Computed values

Ge2 Ni1 Pd1 (Pmc2$_1$); PBEsol; density of states within about 0.2 eV of the Fermi level: 0.260 states/eV per atom
HfZrN (Pmn21), (100) surface, 4.9 Å film; r2SCAN+SOC; density of states within about 0.2 eV of the Fermi level: 0.875 states/eV per atom
LiAl3, (111) film, about 12 Å thick, with Ga for the outermost Al; PBE+D3 (remark: doubtful); density of states within about 0.2 eV of the Fermi level: 0.356 states/eV per atom
Ca2AgZn (Amm2), (010) surface, 8.1 Å film; PBEsol; density of states within about 0.2 eV of the Fermi level: 0.769 states/eV per atom
Sc2VN3, (10-10) film, about 8 Å thick ({211} on the underlying cubic axes); rev-vdW-DF2; density of states within about 0.2 eV of the Fermi level: 0.479 states/eV per atom
MnO, (001) film, about 11 Å thick, with Fe for the outermost Mn; PBEsol; density of states within about 0.2 eV of the Fermi level: 0.773 states/eV per atom; spin polarisation near the Fermi level: -19.60 %; largest spin moment on one atom: 3.956 μB
As2 Cu4 Sr1 (10-10) surface (R-3m), 6.1 Å thick film; PBE; density of states within about 0.2 eV of the Fermi level: 0.364 states/eV per atom
C2 Si1 V1 (11-20) surface (P3m1), 4.7 Å thick film; PBEsol; density of states within about 0.2 eV of the Fermi level: 0.389 states/eV per atom
AuIn (P4/mmm); PBE; density of states within about 0.2 eV of the Fermi level: 0.310 states/eV per atom; mean Fermi velocity: 11.60 10⁵ m/s
ZrTiSi4 (F222); PBE; density of states within about 0.2 eV of the Fermi level: 0.350 states/eV per atom
B1 Nb1 Si2 (11-20) surface (R3m), 7.8 Å thick film; PBEsol; density of states within about 0.2 eV of the Fermi level: 0.532 states/eV per atom
Ge1 Si5 W3 (100) surface (Fmm2), 6.8 Å thick film; PBE; density of states within about 0.2 eV of the Fermi level: 0.710 states/eV per atom
Ag3 Zn1 (Pm-3m); revPBE (remark: doubtful); density of states within about 0.2 eV of the Fermi level: 0.264 states/eV per atom
TiIrO4 (Cmmm), (010) surface, 6.5 Å film; revPBE; density of states within about 0.2 eV of the Fermi level: 0.621 states/eV per atom
PdPtSn8 (C222), (100) surface, 12.9 Å film; r2SCAN; density of states within about 0.2 eV of the Fermi level: 0.486 states/eV per atom
Co1 Fe1 Ni1 (P2/m); PBE; density of states within about 0.2 eV of the Fermi level: 0.841 states/eV per atom; spin polarisation near the Fermi level: -63.75 %; largest spin moment on one atom: 2.726 μB